DFT results

formula	space group	system	functional	density of states within about 0.4 eV of the Fermi energy [states/eV per atom]	spin polarization near the Fermi level [%]	total magnetic moment per cell [Bohr magnetons]	highest spin moment of any atom [Bohr magnetons]
trigonal NiPt₃Co₂	P-3, no. 147	neutral antisite Co on the Ni sublattice, 36-atom simulation cell	r²SCAN	0.897	-58.06	35.76	2.089